We ran r²SCAN+rVV10 on the polar Pca2₁ phase of Hf₀.₅Zr₀.₅O₂ with 9.38 cat.% Sc and 9.38 cat.% P (fully relaxed, one Hf₁₃Zr₁₃Sc₃P₃O₆₄ SQS, uniform shift-across (SA) switching path through Pbcm, O passing through the cation planes) and found that its mean anion–cation relative displacement is 0.836 angstrom and its effective charge of an anion over its travel is -2.07 e.